Compound & Case & Functional & Result \\
\hline
[GeCl$_5$(H$_2$O)]- (solvent: water) & octahedral, singlet & B3LYP-D4/C-PCM with no outer waters & shortest Ge–Cl bond distance 2.266 angstrom; length of the longest germanium–chlorine bond 2.317 angstrom; Ge–O distance to the aqua ligand 2.209 angstrom \\
aqueous [GeCl4(OH)2]²⁻ & octahedral, singlet & B3LYP-D4/C-PCM with no outer waters & shortest Ge–Cl bond distance 2.344 angstrom; length of the longest germanium–chlorine bond 2.459 angstrom; r(Ge-OH) 1.854 angstrom \\